{"compound": "MgBeSi2P4", "space_group": "#82", "method": "DFT-r2SCAN", "maximum phonon frequency [cm-1]": 543, "highest LO phonon frequency at Γ [cm-1]": 543, "phonon band centre [cm-1]": 331, "Debye temperature from the mean lattice vibrational frequency [K]": 635, "widest phononic band gap [cm-1]": 0, "phonon zero-point energy EZP [meV/atom]": 61.5}